Calculated properties

| Compound | Space group | Case | Method | ΔE_sub [eV] |
|---|---|---|---|---|
| Ga5AlN4P2 | R3 | Fe substituting for Ga (next to 4 N), 1 in 10 | HSE06 | 0.83 |
| tetragonal Mg2Sc3Cu | P4/mmm | substitutional Li on the Mg site (LiMg), 1 in 8 | PBEsol | 0.52 |